Simulation summary

formula	symmetry	case	method	electron work function [eV]
SrIrIn2Ga2 (001) surface	Pmma	7.3 Å thick layer	DFT-HSE06	3.1
Sc3SiN (100) surface	P4/mbm	12.1 Å thick layer	DFT-HSE06	2.5